{"formula": "ScMn3P3", "sg": "Cm, no. 8", "xc": "r2SCAN+rVV10", "largest site-resolved magnetic moment [Bohr magnetons]": 3.62, "magnetization [T]": 0.08, "abs((N_↑ − N_↓)/(N_↑ + N_↓)) at EF [%]": 5, "min(E_non-FM) − EFM [meV per magnetic atom]": -112}
{"formula": "Fe14(BF4)3F39", "sg": "R3, no. 146", "xc": "the RPA on the spins' coupling (on r2SCAN+U's orbitals)", "RPA energy gain of ferromagnetic over antiparallel alignment [meV per magnetic atom]": -88}